Q: What does GGA-PBEsol give for neutral antisite Rh on the Ca sublattice in Ca2Rh3P in R-3m (24 atoms per supercell)?
A: The DOS within ~0.4 eV of EF is 0.695 states/eV per atom.

Q: What does optB88-vdW give for a Mg-on-Na substitution in KNa2Cu3P2 in R-3m (site fraction 1/8) (remark: doubtful: it includes the strain energy of another functional's geometry)?
A: The energy of substitution is 0.86 eV.